| formula | system | functional | remark | C_Q(⁶⁷Zn) [MHz] |
|---|---|---|---|---|
| low-density a-InGaZnO$_{4}$ model with ρ = 5.53 g·cm⁻³ | Zn atom (bonded to 4 O at 1.96 to 2.06 Å), sample 4, generated by quenching, no defect introduced | LAK on r2SCAN geometries | such values missed their lab check; a learned potential made the glass | 29.9 |